Calculated properties

vdW-DF-C09 run on (001)-oriented monoclinic Bi2Ir surface (C2/m), d_slab = 17.5 Å (remark: doubtful: it includes the strain energy of another functional's geometry) finished: surface energy = 0.88 J/m2
r2SCAN run on cubic AlPtNb6 (Pm-3), Si dopant on an Al site, substituted fraction x = 1/4 finished: density of states within about 0.4 eV of the Fermi level = 1.094 states/eV per atom
PBEsol run on NiCu (R-3m), (10-11) surface, 4.3 Å film finished: surface energy = 2.20 J/m2
PBEsol+D3 run on (010)-oriented monoclinic SrTeO4 surface (P2/c), d_slab = 6.0 Å (remark: doubtful: it includes the strain energy of another functional's geometry) finished: surface energy = 0.68 J/m2
HSE06 run on (10-11)-oriented rhombohedral Ag6Pd7 surface (R-3m), d_slab = 4.4 Å finished: density of states within about 0.2 eV of the Fermi level = 0.404 states/eV per atom
r2SCAN+SOC run on rhombohedral WNb3HfC5 (R3m), neutral C vacancy (site 4 of 5), 40-atom supercell finished: density of states within about 0.4 eV of the Fermi level = 0.313 states/eV per atom
WC run on monoclinic Al5PSb2As2 (Cm) finished: calculated band gap = 0.82 eV
PBEsol run on monoclinic Ba4SnGeBi4 (Cm) finished: energy of mixing from Ba2GeBi2 and Ba2SnBi2 in the C2/m structure = 2.347 meV/atom